DD-PBE0 on HSE06 geometries predicts that an O vacancy adjacent to N on the O site in hexagonal lanthanum oxide in P$\bar{3}$m1 (charge 0, spin 1/2, on the O site with 6 La at a mean 2.73 Å and the O site with 4 La at a mean 2.39 Å, about Cs symmetry, nucleus: La with 7 O at 2.35 to 2.75 Å, 3.82 Å from the atom with the most spin, mean of 2 alike) (remark: the isotropic part lacks core polarization) has an A$_{iso}$(¹³⁹La) of 11.6 MHz and an anisotropic ¹³⁹La hyperfine coupling constant b (A∥ = a + 2b) of 0.18 MHz.